Formula & Case & Method & Remark & Shortest bond length Hf-O [Å] & Longest bond length Hf-O [Å] & Bond length Hf-O (to the adsorbate) [Å] \\
\hline
hydroxyl-covered monoclinic HfO$_{2}$(-111) with OH densities of 2.3 nm⁻² (terminal) and 2.3 nm⁻² (bridging) & surface Hf atom (bonded to 6 O, and to O of the adsorbate; 1.8 Å below the adsorbate-free surface's top heavy atom) beside the adsorbed product of the step O-SiH2(NEt2)* + H2O → O-SiH2(OH)* + HNEt2 (earlier: SiH2(NEt2)2 binds at O-H and loses NEt2 as HNEt2), surface coverage 0.76 nm⁻² & r²SCAN+rVV10 & the product may have lower forms & 2.04 & 2.26 & 2.23 \\